{"compound": "LiZnSBr", "space_group": "#156", "method": "PET-OMat-S (machine-learned potential)", "G_Hill [GPa]": 17.12, "VRH Young's modulus [GPa]": 44.92, "single-crystal elastic constant C11 [GPa]": 77.11, "single-crystal elastic constant C12 [GPa]": 33.96, "single-crystal elastic constant C13 [GPa]": 20.08, "single-crystal elastic constant C33 [GPa]": 61.65}
{"compound": "HgPbF6", "space_group": "R-3", "method": "GGA-PBEsol", "remark": "doubtful", "D_calc [g/cm³]": 6.493, "unit-cell parameter a [Å]": 5.468, "lattice constant c [Å]": 15.46}
{"compound": "graphite (carbon)", "space_group": "#194", "system": "+2% strain applied along the [1-100] axis", "observed": "unstrained C (graphite, P63/mmc): highest zone-centre phonon = 1588 cm⁻¹ (E2u intralayer mode, IR active, infrared reflectance)", "method": "r2SCAN+rVV10", "remark": "doubtful; without LO-TO splitting", "highest phonon wavenumber at q = 0 (without LO–TO splitting) [cm⁻¹]": 1585}
{"compound": "Cd3Al3Sb3SO2", "space_group": "#8", "method": "GGA-PBEsol", "volume per atom [Å³/atom]": 23.5}
{"compound": "InB4PSb4", "space_group": "I-4", "method": "r²SCAN", "ΔHf [eV/atom]": 0.29}
{"compound": "PdSiSO2", "space_group": "#51", "system": "at 4 GPa", "method": "HSE06", "remark": "doubtful", "calculated lowest direct bandgap [eV]": 1.524}
{"compound": "CaHfN2", "space_group": "#141", "method": "r²SCAN", "calculated lowest direct bandgap [eV]": 0.293}
{"compound": "ordered Sn0.5Si0.5O2", "space_group": "#65", "method": "GGA-PBEsol", "calculated E_gap [eV]": 2.11}
{"compound": "LiLu2TaO6", "space_group": "#14", "system": "at the lattice parameters of LiLa2TaO6", "method": "r²SCAN", "lowest zone-center optical phonon frequency (negative if imaginary) [cm⁻¹]": -76.99, "mean clamped-ion dielectric constant": 4.029, "polarization-averaged long-wavelength refractive index": 2.007}
{"compound": "ZnTeO4", "space_group": "P2/c", "system": "+3.6% biaxial strain in the (010) plane", "method": "TASK", "calculated E_gap [eV]": 2.04}
{"compound": "beta-gallium(II) sulfide", "observed": "highest zone-centre phonon = 360.7 cm⁻¹ (β, 293 K, A1g, Raman-active modes, Raman scattering)", "method": "PET-OMat-S+D3(BJ) (machine-learned potential)", "remark": "without LO-TO splitting", "highest phonon wavenumber at q = 0 (without LO–TO splitting) [cm⁻¹]": 357}
{"compound": "MgRuCuSn", "space_group": "#216", "method": "PBEsol+DMFT", "calculated E_gap [eV]": 0.00}
{"compound": "ZnAlSbTe", "space_group": "#160", "system": "-1% strain applied along the [1-100] axis", "method": "GGA-PBEsol", "remark": "doubtful", "ε(0)": 12.5}
{"compound": "PbTe3", "space_group": "#123", "system": "at the lattice parameters of SnTe3", "method": "HSE06", "lowest zone-center optical phonon frequency (negative if imaginary) [cm⁻¹]": 33.33}
{"compound": "BaAuIn3", "space_group": "#107", "method": "optPBE-vdW", "lowest zone-center optical phonon frequency (negative if imaginary) [cm⁻¹]": 38.11}
{"compound": "ZrSe2I2", "space_group": "#12", "system": "+1% (001) biaxial strain", "method": "r2SCAN+D3(BJ)", "lowest zone-center optical phonon frequency (negative if imaginary) [cm⁻¹]": 44.00}